Calculated properties

DFT-PBEsol gives MgNi₂Sb [Fm3̄m] a crystallographic density Dx of 7.73 g/cm3, a signed distance to the hull of all other phases (positive above) of 70 meV per atom and an electronic DOS g(EF) of 0.41 per eV per atom.
r²SCAN+rVV10 predicts that padmaite (BiPdSe) has a crystallographic density Dx of 9.67 g/cm3, a signed distance to the hull of all other phases (positive above) of -31 meV per atom, an E_coh per atom of 3.63 eV/atom and an electronic DOS g(EF) of 0.39 per eV per atom. Experimentally, BiPdSe (P213) has a density of 9.86 g/cm³ (padmaite, calculated from X-ray cell).
DFT-r2SCAN predicts that Tm₅S₇ [C2/m] has a crystallographic density Dx of 6.81 g/cm3, a signed distance to the hull of all other phases (positive above) of 7 meV per atom and an electronic DOS g(EF) of 0.11 per eV per atom.
r²SCAN+rVV10 gives Cd3SeS2 [Fdd2] a crystallographic density Dx of 5.09 g/cm3, a signed distance to the hull of all other phases (positive above) of 5 meV per atom and an E_coh per atom of 2.90 eV/atom.
r²SCAN+U gives FeCrO3 [R-3] a crystallographic density Dx of 5.21 g/cm3 and a signed distance to the hull of all other phases (positive above) of 5 meV per atom. In the lab, FeCrO3 (R-3c) shows a density of 5 g/cm³.
DFT-r2SCAN gives Co4Si [P-1] a crystallographic density Dx of 8.23 g/cm3, a signed distance to the hull of all other phases (positive above) of 73 meV per atom, an E_coh per atom of 4.83 eV/atom and an electronic DOS g(EF) of 0.73 per eV per atom.
r²SCAN+rVV10 predicts that Li₄Sr₃Si₂N₆ [C2/m] has a crystallographic density Dx of 3.94 g/cm3, a signed distance to the hull of all other phases (positive above) of -22 meV per atom and an E_coh per atom of 4.50 eV/atom.
DFT-r2SCAN predicts that Cs₃GaSe₃ [P2₁/c] has a crystallographic density Dx of 4.31 g/cm3, a signed distance to the hull of all other phases (positive above) of -19 meV per atom and an E_coh per atom of 3.08 eV/atom.